First-principles data

Formula & System & Functional & Remark & Result \\
\hline
amorphous indium gallium oxide with an atomic In:Ga ratio of 2:1 & O atom (bonded to 3 In and 1 Ga at 1.92 to 2.39 Å), defect-free, quenched sample 5 & r2SCAN & such values missed their lab check; a learned potential made the glass & quadrupole coupling C_Q of ¹⁷O 2.58 MHz; field-gradient asymmetry η 0.47 \\
In-Ga-Zn oxide (amorphous, 10:1:1 metal atomic ratio) & O atom (bonded to 3 In at 2.11 to 2.17 Å), defect-free, quenched sample 7 & r2SCAN & such values missed their lab check; a learned potential made the glass; the sign means little, as η is near 1 & quadrupole coupling C_Q of ¹⁷O 2.02 MHz; field-gradient asymmetry η 0.97 \\
In-Ga-Zn oxide (amorphous, 3:1:1 metal atomic ratio) & O atom (bonded to 1 In and 2 Ga; 1.78 Å from the defect) at interstitial H (charge -1; as a hydroxyl; nearest metals Ga at 2.6 Å, Ga at 2.7 Å, In at 2.7 Å, In at 2.8 Å and In at 3.2 Å) & LAK on r2SCAN geometries & such values missed their lab check; a learned potential made the glass; metals trap two of the electrons, and in HSE06 such forms are almost never as stable as charge +1; the sign means little, as η is near 1 & quadrupole coupling C_Q of ¹⁷O -3.50 MHz \\
amorphous gallium zinc oxide with an atomic Ga:Zn ratio of 1:5 & O atom (bonded to 4 Zn; 3.16 Å from the defect) at interstitial H (charge -1; as H on metal; nearest metals Zn at 1.6 Å, Zn at 1.7 Å, Zn at 2.4 Å, Zn at 2.4 Å and Zn at 3.0 Å) & r2SCAN & such values missed their lab check; a learned potential made the glass; usually not the lowest form at this charge & quadrupole coupling C_Q of ¹⁷O 2.64 MHz; field-gradient asymmetry η 0.71 \\
In-Ga-Zn oxide (amorphous, 1:3:6 metal atomic ratio) & O atom (bonded to 1 Ga and 2 Zn at 1.81 to 1.94 Å), defect-free, quenched sample 7 & HSE06 on r2SCAN geometries & such values missed their lab check; a learned potential made the glass & quadrupole coupling C_Q of ¹⁷O 4.47 MHz \\
In-Ga-Zn oxide (amorphous, 1:4:1 metal atomic ratio) & O atom (bonded to 2 In and 1 Ga; 2.97 Å from the defect) at interstitial H (charge -1; as H on metal; nearest metals Zn at 1.7 Å, Zn at 1.7 Å, Ga at 2.6 Å, Ga at 3.1 Å and In at 3.3 Å) & HSE06 on r2SCAN geometries & such values missed their lab check; a learned potential made the glass; usually not the lowest form at this charge; the sign means little, as η is near 1 & quadrupole coupling C_Q of ¹⁷O -5.75 MHz \\
amorphous gallium zinc oxide with an atomic Ga:Zn ratio of 5:1 & O atom (bonded to 3 Ga; 3.21 Å from the defect) at an O vacancy with one H 2.2 Å away (charge -1; as H on metal; the missing O was bonded to 2 Ga and 1 Zn; the metals nearest to the vacant site are Ga at 1.4 Å, Ga at 1.6 Å, Zn at 2.4 Å, Ga at 2.7 Å and Zn at 3.1 Å) & LAK on r2SCAN geometries & such values missed their lab check; a learned potential made the glass; metals trap two of the electrons & quadrupole coupling C_Q of ¹⁷O 4.73 MHz \\
amorphous indium zinc oxide with an atomic In:Zn ratio of 1:1 & O atom (bonded to 3 In; 2.94 Å from the defect) at an O vacancy holding one H (charge +1; as H on metal; the missing O was bonded to 2 In and 2 Zn; nearest metals Zn at 1.9 Å, In at 2.1 Å, In at 2.2 Å, Zn at 2.3 Å and Zn at 3.0 Å) & LAK on r2SCAN geometries & such values missed their lab check; a learned potential made the glass & quadrupole coupling C_Q of ¹⁷O 2.17 MHz \\